compound  system  method  remark  quadrupole coupling C_Q of ⁶⁷Zn [MHz]
low-density amorphous InGaZnO₄ (5.24 g/cm³)  Zn atom (bonded to 4 O; 3.49 Å from the defect) at an O vacancy holding one H (charge -1; as H on metal; the missing O was bonded to 1 Ga and 2 Zn; nearest metals Zn at 1.3 Å, Zn at 1.6 Å, Ga at 1.7 Å, In at 3.1 Å and Zn at 3.5 Å)  HSE06 on r2SCAN geometries  such values missed their lab check; a learned potential made the glass; metals trap two of the electrons, and in HSE06 such forms are almost never as stable as charge +1  -17.4